1. Hf2Se3(100) slab (Fddd): r2SCAN meta-GGA surface formation energy 0.51 J/m2